First-principles data

[r2SCAN+rVV10] KPaSb2 (R-3m): electron DOS mass m_de = 17 mₑ, effective density of states in the conduction band at 300 K = 1.7e+21 cm^-3, energy separation between the two lowest conduction bands = 0.03 eV, hole mass = 1.6 mₑ, hole DOS effective mass = 7.9 mₑ, effective DOS N_v (T = 300 K) = 5.5e+20 cm^-3
[r2SCAN shifted to the HSE06 gap] KNb3O6(SeO3)2 (Pbcm, orthorhombic): refractive index along the a axis at 589 nm = 2.12, refractive index along the b axis at 589 nm = 2.04, refractive index at 589 nm for light polarized along c = 2.15